formula; symmetry; case; method; remark; result
NbSi2; P6222, #180; -; PBEsol + non-self-consistent spin-orbit coupling on rescaled r²SCAN geometries; not checked against measurements; area-normalized bulk ballistic conductance G_bal/A along [11-20] at 300 K 0.360 ×10¹⁵ S/m²
amorphous MoO3 with 4.1 OH per nm² (a model of molybdenum's native oxide); -; "HfCl4 adsorbed on a full inhibitor layer of butylphosphonic acid (bound by BuPO3H2 + OH* → PC4H10O3* + H2O; 3.4 per nm²), 1.46 nm² cell"; transition-state theory on optB88-vdW//r²SCAN+rVV10; "not checked against measurements; a structure isn't fully relaxed; one patch of a glass that a learned potential made; with estimated vibrations"; "Arrhenius activation energy Ea,des for desorption of the intact molecule, T = 250 °C 1.31 eV; log10 of the rate coefficient for molecular desorption in s⁻¹ at 150 °C 2.2; log10 of the rate coefficient for molecular desorption in s⁻¹ at 250 °C 5.2; log10 of the rate coefficient for molecular desorption in s⁻¹ at 350 °C 7.2"
the aqueous cleavage of the Si-N bond of Si(NH2)(OH)2-N(SiH3)2 (a cluster model of silicon nitride) by H3PO4; -; 3 further explicit waters, etchant at 1 mol/L, associative path; r²SCAN-D4/SMD//B3LYP-D4; this method missed its lab check; "ΔG of the reactant complex vs. separated reactants (25 °C) -19.3 kJ mol⁻¹; Gibbs free energy change at 25 °C from the separated reactants to transition state 1 (Si-O bond-forming step) -4.7 kJ mol⁻¹; G(first intermediate, adduct) − G(separated reactants) at 25 °C -27.2 kJ mol⁻¹; G_rel of the 2nd TS (H transfer, 25 °C, reference: reactants at infinite separation) 8.7 kJ mol⁻¹; free energy of intermediate 2 (an adduct) with respect to the isolated reactants at 25 °C -11.2 kJ mol⁻¹; ΔG(TS3, Si–N cleavage) vs. separated reactants at 25 °C -2.2 kJ mol⁻¹"
ion-pair production in the gas phase (e + SiHClBrI → SiHClI⁺ + Br⁻ + e); -; -; CCSD(T)//ωB97X-D3(BJ); not checked against measurements; 0 K thermochemical threshold energy 8.11 eV
gaseous SiF3(NiPr2); -; name: (diisopropylamino)trifluorosilane; binary-encounter-Bethe (BEB) theory on Hartree-Fock orbitals with an ωB97M-V threshold; not checked against measurements; "electron-impact ionization rate constant (Maxwellian EEDF, Te = 2 eV) 2.7e-16 m³/s; electron-impact ionization rate constant (Maxwellian EEDF, Te = 3 eV) 2.4e-15 m³/s; electron-impact ionization rate constant (Maxwellian EEDF, Te = 5 eV) 1.9e-14 m³/s; electron-impact ionization rate constant (Maxwellian EEDF, Te = 10 eV) 1.2e-13 m³/s"
amorphous phase of InGaZnO4 (3 K/ps quench); -; O atom (neighbours Ga at 1.85 Å (which has 4 O), In at 2.09 Å (6 O), In at 2.20 Å (6 O)), quenched sample no. 4, free of defects, convolved with a 1 eV broadening function, energies calibrated on the observed peak of ZnO; LAK with a full core hole on r²SCAN geometries; "such values missed their lab check; a learned potential made the glass"; "photon energy at which the O K-edge absorption cross section first reaches 0.25 Mb 531.53 eV; spectral centroid Ec of the oxygen K-edge absorption in the range 528 to 548 eV 538.62 eV; 1st peak energy in O K-XANES (of 4 peaks) 533.1 eV; O K-edge XAS peak position (peak 2 of 4) 536.6 eV; photon energy at the 3rd of 4 O K-edge absorption maxima 543.5 eV; O K-edge NEXAFS peak position (4th of 4) 545.9 eV"
amorphous oxide with a metal composition of In:Ga:Zn = 1:1:4; -; "O atom (bonded to 1 In and 3 Zn; 3.21 Å from the defect) at interstitial H (charge -1; as H on metal; nearest metals Zn at 1.7 Å, Zn at 1.8 Å, Zn at 2.4 Å, Zn at 2.6 Å and Zn at 2.6 Å)"; DFT (r2SCAN); "not checked against measurements; a learned potential made the glass; usually not the lowest form at this charge; without the cell's charged background, about 0.2 eV higher per unit of positive charge; with the core hole its sign may differ"; "initial-state O 1s core-level shift (CLS) from the mean O binding energy in the defect-free film -0.27 eV; change in the atom's initial-state O 1s binding energy on introducing the defect -0.05 eV"
GaCl3/CoSi2(111) adsorption system, bare substrate with Si-Co-Si trilayer termination; -; molecular adsorption, coverage 0.91 nm⁻²; r²SCAN+rVV10; "partly dissociated, with a bond stretched by over 18%; at best metastable, as a reacted form is lower in r2SCAN+rVV10"; "shortest Ga-Co bond length between adsorbate and surface 2.30 Å; shortest Cl-Si bond length between adsorbate and surface 2.23 Å; largest-magnitude change in Ga-Cl bond length on adsorption (signed) 0.406 Å"
an isolated pair of neutral V and Lu atoms; -; lowest electronic state found, relative to the separate atoms; scalar-relativistic PBE0; not checked against measurements; "two-body interaction energy at 0.3 Å separation 9120.0 eV; two-body interaction energy at 0.35 Å separation 6063.2 eV; two-body interaction energy at 0.4 Å separation 4120.1 eV; two-body interaction energy at 0.45 Å separation 2854.3 eV; two-body interaction energy at 0.5 Å separation 2028.9 eV; two-body interaction energy at 0.6 Å separation 1095.1 eV"
hydroxylated (-111) face of monoclinic-phase ZrO2 bearing 4.5 bridging OH groups per square nanometer; -; "surface Zr atom (bonded to 7 O; 1.2 Å below the surface's top heavy atom; one of 3 alike)"; PBEsol ΔSCF on r²SCAN+rVV10 geometries; "its lab check passed, but had no case like this; its calibration, in a metal, may not carry over; less sure for a transition metal in a compound"; Zr 3d5/2 BE (vs. E_vac, one-point calibration to experiment) 186.21 eV
c-BP; -; O-on-P substitution, net charge +1 per defect, number density 1 x 10^20/cm^3, scattering by free charge carriers excluded; HSE06 (partly with r²SCAN force constants) + T-matrix and Boltzmann transport; the same calculation in r2SCAN missed its lab check on dopants that give free carriers; "κL (300 K, boundary MFP 20 nm) 27.7 W/(m·K); κL (300 K, boundary MFP 100 nm) 63.6 W/(m·K); κL (300 K, boundary MFP 1000 nm) 123 W/(m·K)"
amorphous hydrogenated silicon with 10 at.% hydrogen content (simulated as H12Si108); -; one NO molecule; transition-state theory on PBE0-D3(BJ) on r²SCAN+rVV10 geometries; "not checked against measurements; a learned potential made the glass; the search can miss sites where the gas takes an electron or reacts; for the intact gas, which may also react with the glass; may be too low, as a cell with no path isn't counted; uncertain by an order of magnitude or more; a real film may be far more permeable; in some cells the gas reacts beyond the saddle"; "log10 of the permeability in mol/(m s Pa) (dilute gas, 25 °C, median from one cell) -37.8; log10 of the permeability in mol/(m s Pa) (dilute gas, 200 °C, median from one cell) -29.5; log10 of the permeability in mol/(m s Pa) (dilute gas, 400 °C, median from one cell) -25.3"
tetragonal (P42/nmc) HfO2; -; clamped to the polar phase's (101) plane at +1% biaxial strain, in its own lowest orientation; DFT (r2SCAN); not checked against measurements; theoretical bandgap energy 5.28 eV
elementary reaction TiCl4* → TiCl3* + Cl* on the Si-terminated (111) surface of C54-phase TiSi2 at a preadsorbed Ti coverage of 17.6 nm⁻²; -; 1.36 nm² surface supercell; harmonic transition-state theory on rev-vdW-DF2; "this method missed its lab check on clean surfaces' barriers; it may split as it lands; the program warned about an electronic state; may be too fast, as any rise to the separated fragments isn't counted"; "log10 k_fwd (s⁻¹) at 200 °C 10.9; log10 k_fwd (s⁻¹) at 300 °C 11.3; log10 k_fwd (s⁻¹) at 400 °C 11.5"
Ca-substituted perovskite BaZrO3 (2 Ca on Ba sites per 8 formula units); -; 1 SQS, SG Pmm2, stress = 0, pseudocubic a ≤ b ≤ c; PBEsol on r²SCAN+rVV10 geometries; not checked against measurements; "average Born effective charge of Ca along the a axis 2.61 e; site-averaged b-axis Born effective charge of calcium 2.59 e; mean Born effective charge Z*cc of Ca 2.51 e; average Born effective charge of Ba along the a axis 2.67 e; site-averaged b-axis Born effective charge of barium 2.70 e; mean Born effective charge Z*cc of Ba 2.78 e"
w-Al0.67Sc0.33N with 4.17% P on the anion sublattice; -; zero stress, single Al32Sc16P2N46 SQS, monodomain state; DFT (LDA); not checked against measurements; "stiffness matrix element C11 298 GPa; stiffness matrix element C12 154 GPa; stiffness matrix element C13 126 GPa; stiffness matrix element C33 217 GPa; stiffness matrix element C44 92 GPa"
hydroxylated (111) surface of bixbyite-type In2O3, bearing 3.4 bridging OH groups per square nanometre; -; "reaction O-H* + Si2Cl6 → O-Si(SiCl3)Cl2* + HCl (first ligand exchange; SiCl3 = trichlorosilyl), surface cell area 1.78 nm²"; RPBE//r²SCAN+rVV10; "not checked against measurements; other bonds change too"; reaction energy after desorption of the gaseous product, relative to the separated reactants 0.05 eV
clean NiSi(010) slab (Miller indices referred to the Pnma cell with b shortest); -; "surface Si atom (bonded to 4 Ni and Si, and to F of the adsorbate; 0.1 Å above the adsorbate-free surface's top heavy atom; one of 2 alike) beside reacted MoF6 (split into F4Mo (on Ni and Si) and 2 × F (on Si)), adsorbed at an areal density of 0.89/nm²"; r²SCAN on r²SCAN+rVV10 geometries; "the thin slab distorts; the surface is metastable, as it has a lower form; other products may be lower"; "Bader atomic charge q(Si) in the electronic ground state 1.10 e; Q_Bader of Si (final state, incl. core-hole charge) 0.46 e; CLS_max − CLS_min for Si 2p3/2 over like atoms (initial state) 0.09 eV"
GaAs; F-43m, #216; (111)[11-2] shear at a constant hydrostatic pressure of 8 GPa, other stress components relaxed, stress and strain relative to the hydrostatic state; DFT (r2SCAN); -; "d(Ga–As) of the most stretched bond at shear strain γ = 17.5% 2.410 Å; d(Ga–As) of the most stretched bond at shear strain γ = 21% 2.416 Å; d(Ga–As) of the most stretched bond at shear strain γ = 24.5% 2.421 Å; d(Ga–As) of the most stretched bond at shear strain γ = 28% 2.427 Å; d(Ga–As) of the most stretched bond at shear strain γ = 31.5% 2.432 Å; d(Ga–As) of the most stretched bond at shear strain γ = 35% 2.438 Å"
hexagonal CdSe; -; Al at an interstitial site; r²SCAN+rVV10; "the guest may have taken a host atom's site; this charge state isn't settled"; "Q_Bader(Al), q = +3 2.25 e; Q_Bader(Al), q = +1 2.12 e"
NH2- and NH-covered beta-phase Si3N4(0001) (6.0 and 6.0 per nm², respectively); -; "O atom (bonded to C; accepting an H bond from N, accepting an H bond from O) of intact adsorbed hexafluoroacetylacetone (enol), adsorbed at an areal density of 0.67/nm²"; r²SCAN ΔSCF on r²SCAN+rVV10 geometries; "its lab check passed, but had no case like this; at best metastable, as a reacted form is lower"; binding energy Eb of the oxygen 1s level with respect to the vacuum level of the surface without adsorbates (calibrated to one measured line) 534.52 eV
gaseous IrCl3; -; -; ωB97M(2)//PBE0-D3(BJ); -; singlet-state energy minus triplet-state energy 11.1 kJ mol⁻¹
amorphous SiO2 with 4.1 Si-CH3 per nm²; -; etch step (*O)3Si(CH3) + HF(g) → (*O)2SiF(CH3) + *OH (HF breaking the Si-O back bond), at the Si that starts bonded to O at 1.62, O at 1.64, O at 1.67 and C at 1.85 Å, whose 1.62 Å bond breaks, 1.45 nm² cell; r²SCAN+rVV10; "may include the release of crowding strain; one patch of a glass that a learned potential made; one site of one small amorphous model"; outward dipole moment of the cell with the products adsorbed, relative to the unreacted surface 0.04 e Å
amorphous In-Zn mixed oxide with a molar In-to-Zn ratio of 1:3; -; "O atom (bonded to 5 Zn; to 4 Zn without the defect; 3.75 Å from the defect) at interstitial H (charge -1; as a hydroxyl; nearest metals Zn at 2.2 Å, Zn at 2.4 Å, Zn at 2.4 Å, Zn at 2.4 Å and Zn at 2.4 Å)"; DFT (r2SCAN); "such values missed their lab check; a learned potential made the glass; it may ionize in a larger cell; metals trap two of the electrons, and in HSE06 such forms are almost never as stable as charge +1"; "¹⁷O QCC (C_Q) 2.63 MHz; asymmetry ηQ of the quadrupole coupling tensor 0.58"
gas-phase dissociation Si(NMe2)2(OH)⁺ → Si(NMe2)(OH)⁺ + NMe2; -; -; ωB97M-V//ωB97X-D3(BJ); not checked against measurements; dissociation energy at 0 K 4.74 eV
dissociative attachment of a free electron to SiOF2 (gas phase, products SiOF⁻ and F); -; -; B2GP-PLYP-D3(BJ)//ωB97X-D3(BJ); not checked against measurements; 0 K thermochemical threshold energy 3.27 eV
ZrB2; P6/mmm, #191; W interstitial migration; DFT (r2SCAN); -; "local magnetic moment on W in the transition state 0.0 μ_B; V_rel (saddle point) 32.4 Å³; shortest W-B interatomic distance at the saddle point 1.95 Å; shortest W-Zr interatomic distance at the saddle point 2.43 Å"
amorphous Si2N2O network; -; one triplet O2 molecule, single-cell bottleneck, center-to-nearest-atom distance 1 Å in the pristine glass, closest gas–glass approach 2.14 Å between O and O; rev-vdW-DF2 on r²SCAN+rVV10 geometries; "not checked against measurements; a learned potential made the glass; the search can miss sites where the gas takes an electron or reacts; for the intact gas, which may also react with the glass; the gas reacts beyond the saddle; the gas is partly an ion, which semilocal DFT favours; another electronic state may be lower"; "permeation barrier (highest point on the lowest-barrier path through the glass, relative to the free gas) 5.14 eV; migration energy Em (deepest site to the peak of the lowest-barrier path across the glass) 5.07 eV"
amorphous Ga-Zn mixed oxide with a molar Ga-to-Zn ratio of 1:5; -; Zn atom (bonded to 4 O at 1.89 to 2.08 Å), melt-quench model no. 1, without defects; LAK on r²SCAN geometries; "such values missed their lab check; a learned potential made the glass"; zinc-67 quadrupolar coupling C_Q -33.0 MHz
diamond cubic Si; Fd-3m; Ga on Si's site next to N on Si's site, charge 0, atom: Si with 1 N at 1.87 Å and 3 Si at 2.38 to 2.43 Å, 1.9 Å from the defect; r²SCAN ΔSCF; "such values missed their lab check; one k-point can split like atoms by about 0.3 eV; the frozen core may make Si's shifts 10 to 20% too large"; "Si 2p core-level shift (CLS) referenced to the ideal bulk crystal 1.06 eV; initial-state contribution to the Si 2p core-level shift relative to the perfect crystal 1.00 eV; final-state relaxation contribution to the Si 2p BE shift from the perfect-lattice value 0.06 eV"
interstitial H in a non-crystalline In-Ga-Zn mixed oxide (In:Ga:Zn = 4:1:1 by moles of metal); -; 174-atom cell, configuration 5, Fermi energy at the conduction band edge, ½H2 reference; HISS; "a learned potential made the glass; not checked against measurements; includes a lasting rearrangement of the glass"; minimum formation energy across sites in the -1 charge state (O–H configuration with two electrons trapped nearby) 0.36 eV
zincblende SiC; -; Ca-on-C substitution; r²SCAN with HSE06 band edges; "an unsure finite-size correction; such peaks were too low in GaN"; PL band maximum ħω_max for radiative capture of a CBM electron in charge state +3 1.06 eV